Simulation summary

RuY₅ (C2/m) by r²SCAN => bulk modulus 48 GPa
Cl₁₆Hg₃Tl₁₀ (I4/m) by r2SCAN+rVV10 shifted to the HSE06 gap => onset of direct absorption at 1 per μm 3.36 eV, calculated onset above band gap 0.05 eV, onset of direct absorption at 10 per μm 3.63 eV, direct absorption at 589 nm 0.00 per μm, efficiency of an ideal solar cell 0.5 μm thick by direct absorption 1.9 %
Bi₂CoFeO₆ (P4mm) by r2SCAN+U => hole mass (in the ab plane) 1.0 m_e
C₈H₁₂Cl₂CuN₆ (P2₁/c) by r2SCAN+rVV10 => other spins edge below the valence band top 0.38 eV, other spins edge above the conduction band bottom 2.59 eV
GePdSc₂ (P2₁/m) by r²SCAN => plasma frequency 1.76 eV, rms Fermi velocity 3.76 ×10⁵ m/s, resistivity times mean free path 69.0 ×10⁻¹⁶ Ω m², lowest plasma frequency 0.80 eV, highest plasma frequency 2.72 eV, resistivity times mean free path along best axis 34.2 ×10⁻¹⁶ Ω m²
IrRhTaTi (I4̄m2) by r²SCAN => unscreened plasma energy of free electrons 5.50 eV, least unscreened plasma energy over polarisations 5.21 eV, lowest plasmon 13.55 eV, sunlight absorbed by an opaque piece 41 %, daylight through a 10 nm film 15 %, width of hyperbolic range 0.00 eV
La6Cu2C (P21/c) by r²SCAN => electrons outside the atoms per formula unit 0.16
AlMg₃Y₃Zn₂ (P6̄2m) by r²SCAN (remark: metallic, and in good metals electrons carry most of the heat) => electronic thermal conductivity by Wiedemann Franz at 300 K 19 W/(m K), bulk over shear modulus 1.98, longitudinal sound speed 4.94 km/s, transverse sound speed 2.71 km/s, mean sound speed 3.02 km/s, Debye temperature 316 K, minimum lattice thermal conductivity 0.71 W/(m K)